DFT results

We ran LDA on hafnium titanate (space group Cmmm) (remark: doubtful: it includes the strain energy of another functional's geometry) and found that its ΔE relative to P-4m2 is -42.41 meV/atom.
We ran PBE+D3(BJ) on Ga4Sb3Bi (space group Amm2) (remark: doubtful: it includes the strain energy of another functional's geometry) and found that its ΔE relative to P-4m2 is -0.14 meV/atom.
We ran r2SCAN on wolframite-type scandium tantalate and found that its ΔE relative to P-4m2 is -149.0 meV/atom.
We ran PBE on HfSnO4 (space group Cmmm) (remark: doubtful: it includes the strain energy of another functional's geometry) and found that its ΔE relative to P-4m2 is -76.24 meV/atom.
When M'-yttrium tantalate (space group P2/c) is calculated with PBE (remark: doubtful: it includes the strain energy of another functional's geometry), the ΔE relative to P-4m2 is -253.2 meV/atom.
We ran PBEsol on CdZnO2 (space group P3m1) (remark: doubtful: it includes the strain energy of another functional's geometry) and found that its ΔE relative to P-4m2 is 17.89 meV/atom.
We ran PBEsol+D3(BJ) on Hg2SeTe (space group P3m1) (remark: doubtful: it includes the strain energy of another functional's geometry) and found that its ΔE relative to P-4m2 is 11.44 meV/atom.
We ran PBE on M-type lutetium tantalate (space group C2/c) (remark: doubtful) and found that its ΔE relative to P-4m2 is -175.7 meV/atom.
We ran PBEsol on CdZnTe2 (space group R3m) and found that its ΔE relative to P-4m2 is 7.23 meV/atom.
We ran PBE on HfZrO4 (space group P21/c) (remark: doubtful: it includes the strain energy of another functional's geometry) and found that its ΔE relative to P-4m2 is -0.47 meV/atom.
We ran WC on aluminium tantalate (space group C2/c) (remark: doubtful: it includes the strain energy of another functional's geometry) and found that its ΔE relative to P-4m2 is -142.8 meV/atom.
We ran rigid-ion Morse (force field) on MgZnO2 (space group R-3m) and found that its ΔE relative to P-4m2 is -117.0 meV/atom.
When CdZnSe2 (space group P3m1) is calculated with LDA, the ΔE relative to P-4m2 is 14.12 meV/atom.
When HfZrSe4 (space group Cmmm) is calculated with PBEsol, the ΔE relative to P-4m2 is -115.3 meV/atom.
When HfNbO4 (space group I41/a) is calculated with PBEsol, the ΔE relative to P-4m2 is 6.55 meV/atom.